DFT results

Task: estimate the r2SCAN result for Ca3AuSn2 (P4/mmm).
Answer: E$_{f}$ -0.73 eV atom⁻¹

Task: estimate the LAK result for BaIrPdO$_{6}$ (#149) ((0001) plane strained biaxially by -0.8%).
Answer: net magnetic moment μ 0.33 μ_B/atom

Q: What does HSE06 give for SrLaGa$_{4}$ (#119) (lattice fixed to that of SrLaSi$_{4}$)?
A: The DOS within ~0.2 eV of E$_{F}$ is 0.568 states/eV per atom.

Task: estimate the r2SCAN result for Cd$_{3}$HgSb$_{4}$As$_{4}$ (#160).
Answer: volume 25.6 Å³/atom